Computed values

a-Hf0.52Si0.39Nb0.09O2.04 / r2SCAN (remark: a learned potential made the glass) / total dielectric constant (electronic + ionic) 11.291